DFT results

We ran EV93 on Ta$_\text{Sn}$ in stannite-type Cu$_2$ZnSnS$_4$ (1-in-4 replacement) (remark: doubtful: the moment doesn't fit the electron count, so bands are partly filled on this k-mesh) and found that its cell spin magnetic moment is 0.680 Bohr magnetons and its highest spin magnetic moment among all atomic sites is 0.498 Bohr magnetons. When V$_\text{Si}^{0}$ (site 6 of 6) in monoclinic ordered Sn$_{0.1}$Ge$_{0.3}$Si$_{0.6}$ (Cm, No. 8) (periodic cell with 30 atoms) is calculated with PBEsol (remark: doubtful: the moment doesn't fit the electron count, so bands are partly filled on this k-mesh), the cell spin magnetic moment is 0.666 Bohr magnetons and the highest spin magnetic moment among all atomic sites is 0.081 Bohr magnetons. When Li$_\text{i}^{0}$ in trigonal RaCo$_2$F$_6$ (P$\bar{3}$1m, No. 162) (periodic cell with 27 atoms) is calculated with TASK, the cell spin magnetic moment is 17 Bohr magnetons and the highest spin magnetic moment among all atomic sites is 2.672 Bohr magnetons. When a substitutional vanadium impurity at the Hg site (site 2 of 4) in orthorhombic ordered HgS$_{0.125}$Te$_{0.875}$ (Fmm2, No. 42) (1-in-16 replacement) is calculated with r²SCAN+rVV10 (remark: doubtful: the moment doesn't fit the electron count, so bands are partly filled on this k-mesh), the cell spin magnetic moment is 2.833 Bohr magnetons and the highest spin magnetic moment among all atomic sites is 2.525 Bohr magnetons. When neutral Vac_{Ti} in TiBaN₂ (P4/nmm) (32-atom cell) is calculated with PBEsol (remark: doubtful: the moment doesn't fit the electron count, so bands are partly filled on this k-mesh), the cell spin magnetic moment is 0.858 Bohr magnetons and the highest spin magnetic moment among all atomic sites is 0.943 Bohr magnetons. We ran PBEsol on V$_\text{Bi}^{0}$ in monoclinic CsBiO$_2$ (C2/c, No. 15) (periodic cell with 32 atoms) and found that its cell spin magnetic moment is 1 Bohr magnetons and its highest spin magnetic moment among all atomic sites is 0.235 Bohr magnetons. We ran r²SCAN-L on Li$_\text{Zr}$ in cubic BaZrO$_3$ (Pm$\bar{3}$m, No. 221) (1-in-8 replacement) (remark: doubtful: the moment doesn't fit the electron count, so bands are partly filled on this k-mesh) and found that its cell spin magnetic moment is 2.72 Bohr magnetons and its highest spin magnetic moment among all atomic sites is 0.304 Bohr magnetons. When a neutral Cs vacancy (next to 6 F) in Cs4HF3 (Pm-3m) (32-atom cell) is calculated with AM05 (remark: doubtful: the run may have ended in a false, metastable or unconverged electronic or spin state), the cell spin magnetic moment is 0.037 Bohr magnetons and the highest spin magnetic moment among all atomic sites is 0.003 Bohr magnetons. When V$_\text{Pb}^{0}$ in monoclinic PbCdBr$_2$I$_2$ (C2/m, No. 12) (periodic cell with 36 atoms) is calculated with rVV10 (remark: doubtful: the moment doesn't fit the electron count, so bands are partly filled on this k-mesh), the cell spin magnetic moment is 0.881 Bohr magnetons and the highest spin magnetic moment among all atomic sites is 0.089 Bohr magnetons. When Cu$_\text{Pd}$ in monoclinic Rb$_2$PdCl$_4$F$_2$ (C2/m, No. 12) (1-in-4 replacement) is calculated with vdW-DF, the cell spin magnetic moment is 1.03 Bohr magnetons and the highest spin magnetic moment among all atomic sites is 0.464 Bohr magnetons. When Cu$_\text{i}^{0}$ in trigonal CuRhF$_6$ (P$\bar{3}$1c, No. 163) (periodic cell with 48 atoms) is calculated with PBEsol, the cell spin magnetic moment is 11 Bohr magnetons and the highest spin magnetic moment among all atomic sites is 0.780 Bohr magnetons. When Se$_\text{I}$ (site 1 of 2) in triclinic CuFeBr$_2$I$_2$ (P1, No. 1) (1-in-8 replacement) is calculated with GAM, the cell spin magnetic moment is 0.998 Bohr magnetons and the highest spin magnetic moment among all atomic sites is 3.604 Bohr magnetons. We ran r²SCAN+D3(BJ)-ATM on neutral Vac_{Fr} in GaAgFr₂F₆ (Fm3̄m) (30-atom cell) and found that its cell spin magnetic moment is 1 Bohr magnetons and its highest spin magnetic moment among all atomic sites is 0.246 Bohr magnetons. We ran LDA on Ge$_\text{B}$ in tetragonal Mg$_3$BN$_3$ (P4/mmm, No. 123) (1-in-8 replacement) (remark: doubtful) and found that its cell spin magnetic moment is 0.000 Bohr magnetons and its highest spin magnetic moment among all atomic sites is 0.000 Bohr magnetons. We ran HSE06 on Sn$_\text{Al}$ (site 2 of 2) in rhombohedral InAl$_2$N$_3$ (R3, No. 146) (1-in-8 replacement) (remark: doubtful) and found that its cell spin magnetic moment is 0.500 Bohr magnetons and its highest spin magnetic moment among all atomic sites is 0.110 Bohr magnetons. We ran PBEsol on V$_\text{Bi}^{0}$ in rhombohedral Li$_4$SrBi$_2$ (R$\bar{3}$m, No. 166) (periodic cell with 49 atoms) (remark: doubtful) and found that its cell spin magnetic moment is 0.247 Bohr magnetons and its highest spin magnetic moment among all atomic sites is 0.007 Bohr magnetons. When P substituting for Se (site 1 of 2) in a sheet of ZrSe2I2 (1 in 12) is calculated with PBEsol, the cell spin magnetic moment is 1 Bohr magnetons and the highest spin magnetic moment among all atomic sites is 0.176 Bohr magnetons. We ran rVV10 on Ir$_\text{Si}$ in CdI2-type SiS$_2$ (P$\bar{3}$m1, No. 164) (1-in-9 replacement) (remark: doubtful) and found that its cell spin magnetic moment is 0.385 Bohr magnetons and its highest spin magnetic moment among all atomic sites is 0.097 Bohr magnetons. We ran rVV10 on a neutral I vacancy (site 2 of 2) in I (P2/c) (32-atom cell) and found that its cell spin magnetic moment is 0.991 Bohr magnetons and its highest spin magnetic moment among all atomic sites is 0.160 Bohr magnetons. When Mn$_\text{Sn}$ in orthorhombic Sr$_2$SnO$_4$ (Cmce, No. 64) (1-in-4 replacement) is calculated with r²SCAN+rVV10, the cell spin magnetic moment is 3 Bohr magnetons and the highest spin magnetic moment among all atomic sites is 2.638 Bohr magnetons. When Pt$_\text{Fe}$ in cubic MnZnFe$_4$O$_8$ (F$\bar{4}$3m, No. 216) (1-in-8 replacement) is calculated with r2SCAN, the cell spin magnetic moment is 44 Bohr magnetons and the highest spin magnetic moment among all atomic sites is 4.239 Bohr magnetons. When V$_\text{Mo}^{0}$ in orthorhombic HfMoO$_4$ (Cmmm, No. 65) (periodic cell with 24 atoms) is calculated with r2SCAN, the cell spin magnetic moment is 2 Bohr magnetons and the highest spin magnetic moment among all atomic sites is 1.204 Bohr magnetons. We ran PBEsol on Rh$_\text{Cu}$ in wurtz-stannite Cu$_2$CdSiS$_4$ (1-in-8 replacement) and found that its cell spin magnetic moment is 2 Bohr magnetons and its highest spin magnetic moment among all atomic sites is 0.952 Bohr magnetons. When V$_\text{O}^{0}$ in alpha-UOF$_4$ (periodic cell with 36 atoms) is calculated with r2SCAN, the cell spin magnetic moment is 0.000 Bohr magnetons and the highest spin magnetic moment among all atomic sites is 1.035 Bohr magnetons.